Task: estimate the r2SCAN+D3(BJ) result for Hf2TaSe6 [R-3, rhombohedral] (+1.6% biaxial strain in the (0001) plane).
Answer: strain normal to the (0001) plane -0.716 %